| formula | space group | theory | result |
|---|---|---|---|
| Ta4FeP | P4/mcc | r2SCAN meta-GGA | number of electrons in occupied 5d states per Ta atom 4.1; occupied Ta 5d band center relative to the Fermi level -2.39 eV; number of electrons in occupied 3d states per Fe atom 6.8; occupied Fe 3d band center relative to the Fermi level -2.44 eV; number of electrons in occupied 3p states per P atom 3.5; occupied P 3p band center relative to the Fermi level -5.59 eV |
| Zn3BeO4 | I-42m | r2SCAN meta-GGA | B_0 166 GPa |
| Ni2Ir | Immm | r2SCAN meta-GGA | principal EFG component V_zz at the Ni site 1.47 ×10²¹ V/m²; asymmetry parameter of the electric field gradient at Ni 0.96; magnitude of C_Q(Ni) 5.75 MHz; position of the highest-frequency peak in the nickel NQR spectrum 3.29 MHz |
| Ca4Ag3Au | P4/mmm | r2SCAN meta-GGA | average interband contribution to Im(ε) in the 800–2500 nm range 4.1 |